Relaxed structures from a DFT study of randomly placed Ge atoms on Al sites in CuAl2 (I4/mcm); 6.2 per 100 lattice sites, or 9% of the Al sites

They can include metastable forms, forms that only their symmetry keeps from distorting, and reference structures, such as a clean host or a free molecule. Many lattices were held, and may come from another functional. Learned potentials proposed many of the starting structures, and made any amorphous part.

A periodic cell (127 Al, 70 Cu and 13 Ge atoms), relaxed in PBEsol with the lattice free:
210
Lattice="-11.9865 -5.9954 4.8412 -6.0075 12.012 -4.8498 -2.9959 -8.998 -12.1076" pbc="T T T"
Cu -8.988 3.012 -15.749
Al -8.066 -0.94 -14.527
Ge -9.892 0.92 -14.547
Cu -9.011 -2.991 -13.322
Cu -11.986 0.022 -13.341
Cu -8.986 3.002 -13.333
Al -3.958 -6.959 -12.102
Al -8.063 -5.052 -12.117
Al -14.038 -5.037 -12.109
Al -5.072 -3.961 -12.096
Al -17.029 -3.944 -12.111
Al -11.059 -3.903 -12.133
Al -18.924 -2.037 -12.114
Al -12.955 -1.997 -12.148
Al -6.991 -2.041 -12.109
Al -9.958 -0.973 -12.08
Al -15.939 -0.928 -12.121
Al -14.041 0.984 -12.144
Al -8.038 0.951 -12.075
Al -11.036 2.056 -12.126
Cu -9.011 -8.989 -10.904
Cu -18.005 -5.989 -10.894
Cu -11.989 -5.981 -10.894
Cu -6.02 -6.003 -10.896
Cu -14.983 -2.983 -10.909
Cu -9.02 -3.022 -10.893
Cu -11.998 0.005 -10.92
Cu -5.995 0.004 -10.895
Cu -8.987 3.003 -10.913
Al -12.96 2.051 -9.764
Al -9.95 -11.04 -9.696
Al -12.96 -9.954 -9.68
Al -6.961 -9.929 -9.685
Al -17.053 -8.035 -9.669
Al -11.049 -8.021 -9.69
Al -5.035 -8.021 -9.683
Al -14.039 -6.961 -9.711
Al -8.014 -6.968 -9.655
Al -15.961 -5.034 -9.724
Al -3.96 -5.044 -9.695
Al -6.962 -3.956 -9.694
Al -18.896 -3.915 -9.698
Ge -12.899 -3.889 -9.69
Al -17.007 -2.014 -9.699
Al -11.055 -2.041 -9.694
Al -5.049 -2.046 -9.688
Al -8.042 -0.963 -9.691
Al -14.071 -0.905 -9.706
Al -15.961 0.984 -9.707
Al -9.942 0.956 -9.715
Al -6.947 2.055 -9.685
Al -11.02 3.98 -9.75
Al -8.044 5.069 -9.712
Al -9.916 -5.055 -9.641
Cu -11.98 -11.985 -8.467
Cu -14.99 -8.986 -8.463
Cu -9.006 -8.984 -8.484
Cu -18.012 -5.983 -8.475
Cu -12.011 -5.978 -8.474
Cu -5.989 -5.984 -8.475
Cu -14.981 -3.007 -8.488
Cu -8.996 -2.989 -8.475
Cu -17.993 0.023 -8.492
Cu -12.015 0.021 -8.501
Cu -6.004 -0.003 -8.476
Cu -14.991 3.008 -8.497
Cu -9.006 3.029 -8.488
Cu -5.985 6.016 -8.499
Al -14.038 -11.046 -7.26
Al -11.033 -9.947 -7.266
Al -12.923 -8.044 -7.264
Al -6.939 -8.048 -7.272
Al -3.938 -6.957 -7.285
Ge -15.915 -6.918 -7.265
Al -9.946 -6.931 -7.271
Al -14.062 -5.062 -7.28
Al -2.043 -5.051 -7.277
Al -8.033 -5.034 -7.267
Al -17.04 -3.922 -7.271
Al -11.019 -3.937 -7.254
Al -5.043 -3.948 -7.263
Al -18.937 -2.023 -7.283
Al -12.958 -1.999 -7.28
Al -6.961 -2.044 -7.271
Al -15.973 -0.98 -7.279
Al -9.983 -0.977 -7.298
Al -3.952 -0.954 -7.274
Al -14.095 0.923 -7.275
Al -8.039 0.969 -7.306
Al -17.039 2.075 -7.281
Ge -11.067 2.067 -7.328
Al -5.033 2.056 -7.291
Ge -12.937 3.946 -7.32
Al -6.956 3.977 -7.305
Al -9.89 5.109 -7.264
Al -8.011 7.001 -7.288
Cu -11.987 -11.995 -6.055
Cu -14.991 -9 -6.054
Cu -8.995 -8.984 -6.067
Cu -12.001 -5.982 -6.056
Cu -5.984 -6.008 -6.063
Cu -14.986 -3.017 -6.066
Cu -2.987 -3.006 -6.068
Cu -17.993 0.02 -6.077
Cu -12.003 0.028 -6.059
Cu -6.005 0.005 -6.059
Cu -14.964 3.007 -6.066
Cu -9.019 3.008 -6.063
Cu -11.988 5.997 -6.059
Cu -5.984 5.998 -6.079
Cu -9.017 9.033 -6.066
Cu -9.001 -2.997 -6.044
Al -14.034 -12.942 -4.854
Al -8.019 -6.959 -4.857
Al -3.944 -5.043 -4.854
Al -6.938 -3.989 -4.861
Al -5.028 -2.057 -4.877
Al -17.017 -2.023 -4.851
Al -2.037 -0.982 -4.851
Al -14.07 -0.917 -4.883
Ge -8.107 -0.919 -4.873
Al -3.944 0.922 -4.851
Al -15.968 0.987 -4.886
Al -18.936 2.069 -4.868
Ge -6.9 2.12 -4.865
Al -17.029 3.98 -4.857
Al -5.048 3.971 -4.859
Al -8.046 5.097 -4.866
Al -9.957 6.998 -4.858
Al -6.962 8.042 -4.889
Al -12.926 -9.935 -4.849
Al -11.029 -8.018 -4.846
Al -14.03 -6.963 -4.811
Al -9.899 -5.058 -4.842
Al -15.955 -5.033 -4.813
Ge -12.903 -3.897 -4.844
Al -11.067 -2.046 -4.841
Al -9.952 0.924 -4.847
Al -12.944 2.054 -4.793
Ge -11.069 3.922 -4.756
Al -14.05 5.064 -4.841
Cu -14.985 -8.999 -3.641
Cu -11.98 -5.975 -3.63
Cu -5.97 -6.005 -3.631
Cu -14.975 -2.963 -3.636
Cu -8.98 -2.98 -3.627
Cu -3.012 -3 -3.642
Cu -11.991 0.007 -3.63
Cu -6.031 -0.01 -3.638
Cu -14.986 3.023 -3.64
Cu -8.979 2.987 -3.635
Cu -3.025 2.991 -3.63
Cu -11.997 6.015 -3.632
Cu -6.012 6.019 -3.643
Cu -8.994 9.021 -3.642
Al -12.935 -8.031 -2.426
Al -9.963 -6.957 -2.421
Al -8.05 -5.057 -2.421
Al -14.032 -5.023 -2.421
Al -10.988 -3.957 -2.426
Al -5.034 -3.963 -2.425
Ge -6.896 -2.119 -2.367
Al -12.927 -2.046 -2.419
Al -0.968 -2.029 -2.433
Al -10 -0.963 -2.376
Al -15.926 -0.923 -2.432
Al -3.928 -0.93 -2.437
Ge -14.086 0.927 -2.42
Al -8.062 0.978 -2.372
Al -2.032 0.97 -2.425
Al -11.007 2.02 -2.382
Al -5.042 2.037 -2.429
Al -17.068 2.089 -2.449
Al -12.944 3.978 -2.39
Al -6.957 3.989 -2.438
Al -9.96 5.04 -2.423
Al -3.983 5.034 -2.415
Al -15.938 5.062 -2.429
Al -8.066 6.941 -2.44
Al -14.039 6.972 -2.408
Al -11.046 8.072 -2.443
Cu -11.988 -5.98 -1.207
Cu -15.001 -2.974 -1.213
Cu -9.003 -3.002 -1.194
Cu -12.03 -0.009 -1.186
Cu -5.992 -0.006 -1.218
Cu -14.995 3.009 -1.214
Cu -8.997 3.024 -1.202
Cu -3.022 2.988 -1.203
Cu -11.985 6.019 -1.213
Al -9.919 -5.056 0.014
Al -6.95 -3.974 0.037
Ge -12.914 -3.902 0.008
Al -11.064 -2.056 0.025
Al -5.035 -2.037 0.027
Al -8.071 -0.957 0.009
Al -2.02 -0.964 0.004
Al -3.925 0.922 0.002
Al -15.987 0.993 0.021
Al -9.987 0.961 0.016
Al -12.964 2.049 0.013
Ge -6.917 2.092 0.005
Al -17.027 3.97 -0.037
Al -14.091 -0.924 0.053
Cu -11.979 -5.993 1.212
Cu -9.008 -3.004 1.222
Cu -12.025 -0.014 1.23
Al -11.028 -3.939 2.467
Al -12.967 -2.034 2.471
Cu -11.978 -5.994 3.629

A periodic cell (127 Al, 70 Cu and 13 Ge atoms), relaxed in PBEsol with the lattice free:
210
Lattice="-2.971 -3.0339 -12.2003 -2.9752 -14.9691 2.3914 -14.9389 3.0182 2.4646" pbc="T T T"
Cu -5.96 -6.027 -10.984
Cu -8.95 -3.058 -10.979
Cu -2.972 -3.025 -10.984
Al -6.932 -16.008 -9.837
Al -7.95 -13.001 -9.779
Al -9.838 -11.091 -9.756
Al -6.911 -10.012 -9.776
Al -11.04 -8.096 -9.758
Al -4.985 -8.085 -9.789
Ge -8.027 -6.959 -9.751
Al -9.866 -5.12 -9.753
Al -3.926 -5.068 -9.76
Al -12.866 -3.959 -9.771
Al -6.905 -3.965 -9.764
Ge -11.012 -2.118 -9.747
Al -5.012 -2.085 -9.745
Al -14.006 -0.946 -9.744
Cu -8.923 -14.996 -8.562
Cu -11.911 -11.992 -8.559
Cu -5.92 -12.027 -8.567
Cu -8.972 -9.008 -8.552
Cu -11.926 -6.019 -8.552
Cu -5.975 -6.021 -8.561
Cu -2.981 -3.01 -8.554
Cu -14.912 -8.992 -8.542
Cu -17.909 -6.023 -8.542
Cu -14.914 -2.994 -8.54
Cu -8.944 -3.044 -8.541
Al -10.947 -15.953 -7.351
Al -19.958 -11.074 -7.368
Al -4.991 -9.976 -7.353
Ge -16.983 -9.928 -7.352
Al -6.914 -8.062 -7.356
Al -3.949 -6.988 -7.382
Al -15.851 -6.914 -7.375
Al -13.928 -4.996 -7.358
Ge -6.859 -14.08 -7.342
Al -18.883 -14.004 -7.347
Al -12.863 -14.022 -7.349
Al -15.848 -12.974 -7.344
Al -9.891 -12.939 -7.343
Al -13.934 -11.039 -7.338
Al -7.974 -11.016 -7.344
Al -10.97 -9.947 -7.292
Al -18.826 -8.069 -7.316
Al -12.903 -8.011 -7.274
Al -9.94 -6.979 -7.29
Al -8.002 -5.052 -7.292
Al -16.951 -3.974 -7.311
Al -10.976 -3.995 -7.297
Al -5.001 -3.984 -7.342
Al -12.904 -2.06 -7.283
Al -6.921 -2.06 -7.316
Al -15.878 -0.967 -7.314
Al -9.898 -0.986 -7.334
Cu -14.909 -15.006 -6.136
Cu -8.923 -14.998 -6.123
Cu -17.909 -11.984 -6.125
Cu -11.915 -11.997 -6.123
Cu -5.947 -11.999 -6.127
Cu -14.927 -8.992 -6.113
Cu -8.933 -8.999 -6.114
Cu -17.88 -6.019 -6.103
Cu -11.958 -5.995 -6.082
Cu -5.955 -6.023 -6.127
Cu -14.937 -3.027 -6.084
Cu -8.95 -3.002 -6.098
Cu -2.95 -3.036 -6.097
Cu -11.931 -0.016 -6.1
Al -6.889 -15.965 -4.884
Al -16.944 -14.023 -4.92
Al -10.962 -14.033 -4.917
Al -4.969 -14.03 -4.876
Al -13.954 -12.957 -4.922
Al -7.985 -12.952 -4.927
Al -19.95 -12.917 -4.909
Al -15.87 -11.026 -4.913
Al -9.883 -11.031 -4.893
Al -3.919 -11.032 -4.893
Al -12.869 -9.967 -4.912
Al -6.927 -9.98 -4.901
Al -18.836 -9.934 -4.853
Al -5.041 -8.061 -4.897
Al -10.954 -8.039 -4.866
Al -7.983 -6.971 -4.932
Ge -14.007 -6.907 -4.857
Al -15.86 -5.057 -4.872
Al -9.917 -5.048 -4.907
Al -3.95 -5.042 -4.918
Al -6.911 -3.97 -4.922
Al -12.881 -3.922 -4.858
Al -4.987 -2.054 -4.892
Al -16.96 -2.019 -4.899
Al -10.973 -2.021 -4.88
Al -13.982 -0.974 -4.907
Al -7.996 -0.968 -4.866
Al -15.897 0.967 -4.91
Al -16.961 -8.022 -4.844
Cu -8.941 -14.993 -3.693
Cu -17.901 -11.973 -3.687
Cu -11.918 -11.999 -3.694
Cu -5.961 -11.984 -3.694
Cu -14.914 -8.995 -3.68
Cu -8.928 -8.981 -3.669
Cu -2.987 -8.96 -3.682
Cu -17.907 -5.989 -3.662
Cu -5.949 -5.993 -3.679
Cu -8.964 -3.01 -3.67
Cu -2.963 -3.011 -3.657
Cu -11.964 0.016 -3.662
Cu -11.917 -5.983 -3.645
Cu -14.936 -2.994 -3.649
Al -5.015 -15.926 -2.528
Al -12.888 -14.013 -2.461
Al -6.925 -13.996 -2.508
Al -15.859 -12.94 -2.524
Al -9.898 -12.942 -2.468
Al -3.939 -12.933 -2.474
Al -13.933 -11.011 -2.495
Al -4.999 -9.965 -2.467
Al -16.94 -9.941 -2.453
Al -10.973 -9.94 -2.477
Al -12.885 -8.025 -2.463
Ge -8.054 -5.101 -2.471
Ge -17.03 -3.903 -2.502
Al -5.061 -3.918 -2.457
Ge -3.867 -0.9 -2.451
Al -7.991 -11.015 -2.449
Al -6.889 -8.055 -2.449
Al -15.884 -6.959 -2.401
Al -9.898 -6.945 -2.444
Al -3.94 -6.93 -2.433
Ge -2.078 -5.062 -2.385
Al -13.956 -5.02 -2.386
Al -11.029 -3.925 -2.448
Al -0.92 -2.058 -2.399
Al -12.916 -2.036 -2.429
Ge -6.924 -2.047 -2.45
Al -15.863 -0.919 -2.418
Al -9.942 -0.938 -2.448
Ge -14.03 0.911 -2.429
Cu -8.936 -14.967 -1.258
Cu -17.875 -11.978 -1.245
Cu -11.936 -11.96 -1.249
Cu -5.97 -11.994 -1.245
Cu -14.901 -8.981 -1.239
Cu -8.944 -8.961 -1.231
Cu -2.987 -8.957 -1.246
Cu -11.921 -5.984 -1.213
Cu -5.963 -5.974 -1.232
Cu -14.965 -2.964 -1.21
Cu -8.985 -2.997 -1.243
Cu -3.007 -2.988 -1.215
Cu -11.961 0.031 -1.225
Cu -5.964 0.022 -1.22
Al -5.008 -14.022 -0.054
Al -7.996 -0.982 -0.05
Al -10.988 -13.985 -0.033
Al -13.975 -12.888 -0.049
Al -8.033 -12.878 -0.035
Ge -15.821 -11.025 -0.018
Al -9.928 -10.974 -0.023
Al -3.934 -11.021 -0.039
Al -12.836 -9.898 -0.017
Al -6.91 -9.936 -0.02
Al -16.973 -7.984 -0.014
Al -10.946 -7.985 0.012
Al -5.001 -8.01 -0.011
Al -13.95 -6.953 -0.011
Al -7.988 -6.951 -0.011
Al -2.041 -6.959 0.024
Al -15.865 -5.047 -0.008
Al -9.938 -4.999 0.002
Al -3.986 -5.012 0.038
Al -6.966 -3.979 -0.019
Al -0.964 -3.96 -0.01
Al -12.903 -3.925 0.006
Al -10.982 -2.006 -0.002
Al -5.013 -2.023 -0.01
Al -13.945 -0.96 0.041
Al -2.024 -0.957 0.034
Al -9.931 0.964 -0.039
Cu -17.922 -11.971 1.189
Cu -11.946 -11.961 1.195
Cu -5.977 -11.988 1.187
Cu -14.92 -8.971 1.195
Cu -8.934 -8.982 1.219
Cu -2.96 -9.007 1.199
Cu -11.959 -5.971 1.229
Cu -6.005 -5.997 1.224
Cu -14.954 -2.988 1.224
Cu -8.945 -2.986 1.214
Cu -11.923 0.023 1.229
Al -6.924 -13.992 2.441
Al -15.881 -12.925 2.436
Al -9.904 -12.936 2.419
Al -13.953 -11.006 2.45
Al -7.988 -11.01 2.43
Al -16.96 -9.927 2.393
Al -10.991 -9.949 2.437
Al -12.914 -8.022 2.445
Al -15.902 -6.941 2.387
Ge -9.894 -6.911 2.429
Al -13.986 -5.007 2.406
Al -11.026 -3.887 2.439
Al -12.93 -1.995 2.446
Al -13.986 0.974 2.458
Cu -17.917 -11.96 3.623
Cu -11.933 -11.992 3.634
Cu -14.934 -8.975 3.633

A periodic cell (127 Al, 70 Cu and 13 Ge atoms), relaxed in PBEsol with the lattice free:
210
Lattice="12.0494 -6.0114 -0.0019 -2.99 -8.9688 12.1297 -2.9829 -8.9619 -12.1232" pbc="T T T"
Cu -2.978 -8.949 -10.923
Al 7.038 -13.975 -9.66
Al 4.011 -12.924 -9.695
Al 2.074 -11.032 -9.695
Al -0.953 -9.947 -9.701
Cu 3.045 -14.96 -8.473
Cu 9.055 -15.001 -8.492
Cu 0.012 -11.981 -8.483
Cu 6.045 -11.959 -8.469
Cu 3.023 -8.978 -8.489
Al 6.989 -15.874 -7.285
Al -0.881 -14.034 -7.272
Al 5.076 -13.985 -7.267
Al 2.067 -12.933 -7.257
Al 8.104 -12.933 -7.266
Al -2.039 -11.028 -7.266
Al 3.985 -11.023 -7.278
Al 0.972 -9.943 -7.32
Al 6.993 -9.92 -7.275
Al -0.961 -8.022 -7.314
Cu 6.051 -17.933 -6.072
Cu 0.016 -11.959 -6.053
Cu 6.057 -11.965 -6.055
Cu -2.981 -8.976 -6.058
Cu 3.012 -8.972 -6.073
Cu 0.021 -5.99 -6.064
Cu 3.051 -14.97 -6.039
Al 7.06 -19.984 -4.902
Al 2.082 -17.007 -4.863
Al 4.031 -12.94 -4.864
Al 2.088 -11.036 -4.886
Al 8.087 -11.003 -4.874
Al 5.061 -9.921 -4.89
Ge 0.92 -8.087 -4.894
Al 7.008 -8.016 -4.896
Al -2.044 -6.908 -4.879
Al 4.02 -6.939 -4.891
Al 8.078 -16.989 -4.847
Al -0.921 -15.913 -4.835
Al 5.13 -15.873 -4.82
Al 0.993 -14.012 -4.831
Al 7.048 -13.985 -4.831
Al -2.004 -12.924 -4.845
Al -0.938 -9.928 -4.844
Al -0.947 -3.954 -4.849
Cu 6.056 -17.989 -3.643
Cu 3.051 -14.993 -3.627
Cu -2.976 -14.936 -3.636
Cu 0.027 -11.953 -3.624
Cu 6.04 -11.956 -3.632
Cu -2.956 -8.963 -3.631
Cu 3.031 -8.981 -3.644
Cu 9.063 -9.004 -3.632
Cu 0.035 -5.999 -3.637
Ge 2.108 -12.914 -2.473
Al 3.951 -11.052 -2.466
Al 8.085 -6.928 -2.473
Al 5.158 -20.051 -2.421
Al 2.107 -18.9 -2.386
Al -1.982 -17.005 -2.427
Ge 3.976 -17.027 -2.358
Ge -5.043 -15.872 -2.43
Al 0.968 -15.935 -2.415
Al 7 -15.922 -2.423
Al -0.937 -14.046 -2.413
Al 5.097 -14.005 -2.404
Al -3.914 -12.865 -2.429
Ge 8.146 -12.914 -2.417
Al 10.034 -11.059 -2.428
Ge -2.052 -11.031 -2.403
Al 0.997 -9.933 -2.371
Ge 6.96 -9.878 -2.442
Al 5.115 -8.051 -2.446
Al -0.925 -8.023 -2.381
Al 11.077 -8.035 -2.404
Ge 2.122 -6.89 -2.391
Al 3.998 -5.05 -2.43
Al 0.948 -3.909 -2.43
Cu 3.094 -20.947 -1.209
Cu 0.055 -17.973 -1.198
Cu 6.07 -17.982 -1.216
Cu 9.048 -14.972 -1.198
Cu -2.991 -14.935 -1.21
Cu 3.022 -14.943 -1.198
Cu 0.028 -11.999 -1.198
Cu 6.022 -11.947 -1.207
Cu 3.06 -8.987 -1.22
Cu 9.043 -9.018 -1.207
Cu 0.022 -5.973 -1.21
Cu 6.047 -6.008 -1.222
Cu 3.031 -3.032 -1.222
Al 5.129 -21.859 0.045
Al 1.02 -19.999 0.014
Al 7.047 -19.957 0.045
Al -2.004 -18.906 -0.004
Al 4.025 -18.926 0.042
Al -3.929 -16.991 -0.008
Al 2.069 -17.001 0.044
Al 8.074 -17.003 0.033
Al -0.963 -15.948 0.006
Al 5.095 -15.906 -0.002
Al 0.949 -14.06 0.004
Al 7.011 -14 -0.002
Al -2.037 -12.919 0.039
Al 3.994 -12.905 0.029
Al 8.093 -11.02 0.041
Al -0.957 -9.916 -0.003
Al 5.077 -9.916 0.005
Al 0.989 -8.009 0.004
Al 6.994 -8.014 0.005
Al 4.034 -6.963 0.029
Al -2.014 -6.927 0.039
Ge 9.96 -6.908 -0.017
Al 8.1 -5.06 -0.005
Al 2.085 -5.038 0.026
Al -0.945 -3.957 0
Al 5.079 -3.972 -0.005
Al 0.995 -2.044 -0.013
Ge 2.116 -11.05 0.062
Cu 3.057 -20.959 1.23
Cu 0.025 -17.956 1.225
Cu 6.046 -17.938 1.226
Cu -2.978 -14.964 1.22
Cu 9.055 -14.973 1.217
Cu 3.041 -14.946 1.212
Cu 0.02 -11.971 1.209
Cu 6.042 -11.967 1.214
Cu 3.038 -8.977 1.219
Cu 9.044 -8.988 1.22
Cu 0.033 -5.989 1.218
Cu 6.062 -6.005 1.223
Cu 3.036 -3.004 1.208
Al 2.085 -18.906 2.439
Al -2.023 -17.004 2.438
Al 4 -16.998 2.422
Al -5.03 -15.894 2.426
Al 0.987 -15.909 2.432
Al 7.006 -15.914 2.445
Al -0.935 -14.007 2.434
Al 5.087 -14.004 2.43
Al -3.938 -12.901 2.446
Al 8.116 -12.943 2.426
Al -2.021 -11.007 2.419
Al 10.051 -11.033 2.436
Al 0.976 -9.92 2.424
Ge 6.959 -9.891 2.447
Al -0.94 -8.02 2.439
Al 5.093 -8.047 2.444
Al 11.083 -8.03 2.369
Al 2.078 -6.94 2.424
Al 3.999 -5.039 2.426
Al 0.98 -3.938 2.392
Al 5.101 -19.989 2.452
Al 2.052 -12.952 2.451
Al 3.963 -11.051 2.462
Al 8.102 -6.902 2.464
Cu 6.055 -17.955 3.647
Cu -2.976 -14.957 3.641
Cu 3.045 -14.969 3.63
Cu 0.023 -11.961 3.631
Cu 6.048 -11.978 3.633
Cu -2.985 -8.978 3.641
Cu 3.026 -8.985 3.636
Cu 9.048 -8.982 3.635
Cu 0.034 -5.988 3.641
Al 2.077 -16.991 4.84
Al -0.918 -15.895 4.845
Al 5.11 -15.903 4.839
Al 7.021 -14.01 4.843
Al -2.018 -12.913 4.842
Al 3.994 -12.916 4.842
Al 2.06 -11.011 4.845
Al 8.075 -11.04 4.838
Al -0.937 -9.924 4.846
Al 4.005 -6.971 4.849
Ge -0.914 -3.907 4.845
Al 7.032 -20.002 4.852
Al 8.109 -17.024 4.861
Al 0.996 -13.998 4.853
Al 5.041 -9.941 4.855
Al 0.985 -8.027 4.85
Al 6.997 -8.003 4.86
Al -2.038 -6.947 4.852
Cu 3.062 -14.951 6.041
Cu 6.065 -17.955 6.066
Cu 6.029 -11.98 6.052
Cu 0.03 -11.946 6.055
Cu -2.983 -8.98 6.065
Cu 3.019 -8.985 6.073
Cu 0.029 -6.001 6.057
Al -0.917 -13.982 7.241
Al 8.098 -12.951 7.233
Ge 6.947 -9.903 7.206
Al 7.011 -15.924 7.279
Al 5.089 -13.999 7.264
Al 2.061 -12.945 7.263
Al 3.961 -11.058 7.289
Al -2.018 -11.011 7.277
Al 0.978 -9.927 7.292
Al -0.946 -8.02 7.286
Cu 3.04 -14.97 8.475
Cu 0.032 -11.987 8.486
Cu 6.072 -11.948 8.48
Cu -2.989 -8.98 8.489
Cu 3.058 -9.011 8.495
Al 6.997 -14.008 9.657
Al 4.026 -12.938 9.699
Al 2.085 -11.042 9.707
Al -0.926 -9.951 9.701
Cu 9.06 -14.97 10.909
